Calculated properties

The (10-10) surface of Sr3P2 in P-3m1 (4.4 Å film) was studied in WC (remark: doubtful: it includes the strain energy of another functional's geometry), where its surface energy equals 1.06 J m⁻².
Co2 Mn3 in C2/c was studied in DFT-PBEsol, where its electronic DOS in a window of about ±0.2 eV centered on the Fermi energy equals 1.351 states/eV per atom, its polycrystalline shear modulus in the Voigt-Reuss-Hill approximation equals 167.5 GPa, its Hill Young's modulus EH equals 425.6 GPa, its VRH Poisson's ratio equals 0.271, its longitudinal sound velocity vl (polycrystalline) equals 7.561 km/s and its S-wave velocity of the polycrystalline material equals 4.240 km/s.
The (100) facet of Ga5 P1 Sb4 in Imm2 (8.5-Å-thick slab) was studied in DFT (LDA), where its ionization potential equals 4.90 eV.
Within DFT (LDA), phosphorus incorporated on the selenium sublattice (next to 1 Cd and 3 Mg) in Cd1 Mg1 Se3 Zn1 in P3m1 (1 out of 12) (remark: doubtful: it includes the strain energy of another functional's geometry) is found to have a substitution energy of 2.55 eV.
Within DFT-HSE06, tellurium incorporated on the phosphorus sublattice in Ga1 In3 P1 Sb3 in R3m (1 out of 4) is found to have an electronic DOS in a window of about ±0.4 eV centered on the Fermi energy of 0.119 states/eV per atom.
The (101) facet of Mo1 N4 Ti4 in I4/m (10.7-Å-thick slab) was studied in DFT-PBEsol, where its surface energy equals 2.75 J m⁻².
Mn1 Ru1 Sc1 Si2 in I-4m2 was studied in PET-OMat-S (machine-learned potential), where its polycrystalline shear modulus in the Voigt-Reuss-Hill approximation equals 62.95 GPa, its Hill Young's modulus EH equals 165.2 GPa, its VRH Poisson's ratio equals 0.312, its longitudinal sound velocity vl (polycrystalline) equals 6.451 km/s, its S-wave velocity of the polycrystalline material equals 3.372 km/s and its elastic-constant Debye temperature TD equals 451.2 K.
The (11-20) facet of Mg1 S2 in R-3m (3.9-Å-thick slab) was studied in HSE06@PBE, where its EA equals 3.55 eV.
Within PBEsol+DMFT, Ti5MnRh4 in P4/mmm is found to have a maximum long-time d-shell magnetic moment in the paramagnetic phase of 0.227 μB, a largest instantaneous d-shell magnetic moment of 1.808 μB and a quasi-particle mass in units of the bare band mass of 1.192.
Within DFT-r2SCAN, MgBeCd4Zn2Te8 in Cm is found to have a directional harmonic mean hole mass ⟨1/mh*⟩⁻¹ of 0.321 m0 and an enthalpy of mixing ΔH_mix from the P3m1 end members MgCd2ZnTe4 and BeCd2ZnTe4 of -3.480 meV atom⁻¹.
Within DFT-r2SCAN, Cs1 Cu1 Se3 Ti1 in P2_1/m is found to have a crystal density of 5.102 g/cm³, a nearest-neighbor distance averaged over all atoms of 2.653 Å, an a-axis length of 9.161 Å, a lattice parameter b of 3.822 Å, a unit-cell edge length c of 10.02 Å and a conventional-cell β of 116.8 degrees.
A nanosheet of S4 Sn1 W1 in Pmmn (thickness of 3 layers) was studied in rVV10, where its electron work function equals 6.07 eV.